Calculated properties

Compound & Space group & Case & Functional & Remark & Defect formation energy [eV] \\
\hline
WTaS2Se2 & P3m1 & neutral Se-on-Ta antisite, 24-atom cell, from the pure elements & PET-OMAD-S (machine-learned potential) & doubtful: it includes the strain energy of another functional's geometry & 4.61 \\
tetragonal Ti₄CN₃ & P4/mmm, no. 123 & V(Ti)⁰ (next to 4 C and 2 N), supercell size: 32 atoms, reference: pure elements & LAK & doubtful: it includes the strain energy of another functional's geometry & 4.87 \\
hexagonal Sc₂In & P6₃/mmc, no. 194 & V(In)⁰, Sc-rich case, periodic cell with 36 atoms & LDA & doubtful: it includes the strain energy of another functional's geometry & 1.56 \\
rhombohedral Ta₂VB₆ & R3̄m, no. 166 & v(V)⁰, supercell size: 36 atoms, reference: pure elements & r²SCAN & - & 0.78 \\
orthorhombic ordered Sn₀.₂₅Ge₀.₁₂₅Si₀.₆₂₅ & Pmm2, no. 25 & Ge(Si)⁰ (next to 1 Ge, 2 Si and 1 Sn), supercell size: 32 atoms, reference: pure elements & GGA-PBEsol & - & -0.06 \\
tetragonal Zr₂GeSiO₈ & I4̄, no. 82 & V(Zr)⁰ (site 1 of 2), supercell size: 24 atoms, reference: pure elements & GGA-PBE & - & 16.05 \\
trigonal AlGa₃N₂P₂ & P3m1, no. 156 & Al(Ga)⁰ (site 1 of 3), biaxially strained by +2.4% in the (0001) plane, supercell of 32 atoms, pure-element chemical potentials & r2SCAN+D4 & - & -1.23 \\
monoclinic W₃MoS₅Se₃ & Pm, no. 6 & Mo(Se)⁰ (next to 1 Mo and 2 W), supercell size: 24 atoms, reference: pure elements & rev-vdW-DF2 & - & 4.80 \\
hexagonal WVS₂Se₂ & P6̄m2, no. 187 & v(W)⁰, supercell size: 24 atoms, reference: pure elements & PBE+D3(BJ) & - & 4.60 \\
orthorhombic ThAu & Cmcm, no. 63 & Hᵢ⁰, biaxially strained by +1.5% in the (001) plane, supercell of 24 atoms, gold-rich & PET-MAD-S 1.6 (machine-learned potential) & - & -0.87 \\
monoclinic MgCd₂ZnS₄ & Pm, no. 6 & Cuᵢ⁰, supercell size: 32 atoms, reference: pure elements & GGA-PBEsol & - & 2.29 \\
trigonal Be₃CS & P3m1, no. 156 & V(Be)⁰ (6-fold site), -1.2% biaxial strain in the (0001) plane of the ordered structure, 35-atom supercell, referenced to the pure elements & revPBE+D3(BJ) & doubtful: it includes the strain energy of another functional's geometry & 2.24 \\
trigonal ordered Ga₀.₅Al₀.₅Sb & P3m1, no. 156 & Ga(Sb)⁰ (next to 3 Al and 1 Ga), supercell size: 36 atoms, reference: pure elements & GGA-PBEsol & doubtful & 1.47 \\
TaNbC & P3m1 & neutral Ta interstitial, 27-atom cell, from the pure elements & r²SCAN & doubtful: it includes the strain energy of another functional's geometry & 8.25 \\
monoclinic Al₄N₃P & Pm, no. 6 & V(Al)⁰ (site 4 of 4), +1.5% biaxial strain in the (001) plane of the ordered structure, 32-atom supercell, referenced to the pure elements & PET-OMat-S (machine-learned potential) & - & 5.87 \\
monoclinic ordered Sn₀.₁Si₀.₄Ge₀.₅ & Cm, no. 8 & Sn(Si)⁰ (site 4 of 4), supercell size: 30 atoms, reference: pure elements & GGA-PBE & - & 0.21 \\
rhombohedral Sb₂SSeTe & R3m, no. 160 & Sᵢ⁰, supercell size: 35 atoms, reference: pure elements & PBE+D3 & doubtful: it includes the strain energy of another functional's geometry & 1.39 \\
GST-124 (GeSb₂Te₄) & - & Te(Ge)⁰ in a sheet, supercell size: 28 atoms, reference: pure elements & PET-OMat-S (machine-learned potential) & - & 0.47 \\
fluorite-type CoSi2 & Fm-3m & neutral Si vacancy, 48-atom cell, Co-rich & MACE-MPA-0 (machine-learned potential) & - & 1.40 \\
wurtzite MgO & P63mc & neutral O interstitial, 48-atom cell, O-rich & rSCAN & doubtful: it includes the strain energy of another functional's geometry & 1.36 \\
tetragonal germanium(IV) oxide & - & Oᵢ⁰, biaxially strained by -2% in the (001) plane, supercell of 24 atoms, germanium-rich & GGA-PBE & - & 6.34 \\
C14 HfCr₂ & - & V(Hf)⁰, Hf-rich case, periodic cell with 36 atoms & r²SCAN & - & 5.69 \\
trigonal InAlNSb & P3m1, no. 156 & V(N)⁰, supercell size: 36 atoms, reference: pure elements & vdW-DF-C09 & doubtful: it includes the strain energy of another functional's geometry & 0.68 \\
tetragonal Cd₅S₂Se₂Te & I4̄m2, no. 119 & V(Cd)⁰ (next to 4 S), supercell size: 30 atoms, reference: pure elements & AM05 & doubtful: it includes the strain energy of another functional's geometry & 3.64 \\
α-trilithium nitride & - & Liᵢ⁰, Li-rich case, periodic cell with 32 atoms & PBE+D3(BJ) & doubtful: it includes the strain energy of another functional's geometry & 0.61 \\
monoclinic SnGeSb₄Te₈ & C2/m, no. 12 & Sb(Te)⁰ (site 1 of 4), supercell size: 42 atoms, reference: pure elements & rVV10 & - & 0.45 \\
orthorhombic Fe₃CoNi₈ & Cmmm, no. 65 & Co(Fe)⁰ (next to 2 Co and 10 Ni), supercell size: 24 atoms, reference: pure elements & MACE-MPA-0 (machine-learned potential) & - & 0.39 \\
B1 zirconium(III) nitride & - & Hᵢ⁰, Zr-rich case, periodic cell with 32 atoms & SevenNet-l3i5 (machine-learned potential) & - & 1.24 \\
trigonal In₂GaSb₃ & P3m1, no. 156 & Ga(In)⁰ (site 1 of 2), supercell size: 24 atoms, reference: pure elements & GGA-PBEsol & doubtful: it includes the strain energy of another functional's geometry & 0.05 \\
Cd3Zn3S5Se & P3m1 & neutral Zn vacancy (site 1 of 3), 36-atom cell, from the pure elements & GGA-PBEsol & - & 3.83 \\
tetragonal Zn₂Cd₃S₄Te & I4̄m2, no. 119 & Te(Zn)⁰, supercell size: 30 atoms, reference: pure elements & GGA-PBEsol & - & 2.94 \\
monoclinic silicon(IV) oxide (SiO₂) & C2, no. 5 & Oᵢ⁰, O-rich case, periodic cell with 24 atoms & GGA-PBEsol & - & 1.48 \\